Compound & System & Functional & Remark & Result \\
\hline
clean Ni(111) single-crystal surface & ordered monolayer of the thiol C11H22S (R-SH → RS* + ½ H2, R = undec-10-enyl), packing density 4.81 molecules/nm², 1 per supercell & r2SCAN+rVV10 on rev-vdW-DF2 geometries & this kind of calculation missed its lab check; such changes were mostly too negative & ΔΦ -1.66 eV \\
α-Al$_2$O$_3$ & defect pair of Ga incorporated on the Al sublattice and interstitial H, N↑ − N↓ equivalent to 0 μB at q = +1 and 1 μB at q = 0, higher-lying local minimum at q = +1 & HSE06 hybrid DFT & one charge is never the lowest (negative U); such energies were too low in their lab check & vertical optical transition energy for electron ionization at q = 0 6.47 eV; vertical emission energy for radiative hole capture at charge state 0 1.64 eV \\
an extra La atom in amorphous WSi2 & relaxed from the largest voids, mean over sites & PBEsol on r2SCAN geometries & the same calculation in r2SCAN missed its lab check; a learned potential made the glass; other atoms move most in some hops; single hops understate the barrier to diffusion & activation energy of the lowest-barrier elementary jump 1.84 eV; transition-state solution energy for the easiest hop, relative to bulk lanthanum 1.24 eV \\
anatase TiO$_2$ & defect pair of F incorporated on the O sublattice and N incorporated on the O sublattice, charge +1, spin 1/2, about Cs symmetry, nucleus: O with 3 Ti at 1.92 to 2.00 Å, 3.05 Å from the atom with the most spin, mean of 2 alike & DD-PBE0 on HSE06 geometries & this charge is never the stable one & Fermi contact hyperfine coupling a$_{iso}$ of ¹⁷O -2.20 MHz; axial component of the ¹⁷O hyperfine tensor, (A∥ − A$_{iso}$)/2 -2.33 MHz; e²qQ/h for ¹⁷O 1.16 MHz; net spin within the atom's Voronoi cell 0.014 electrons \\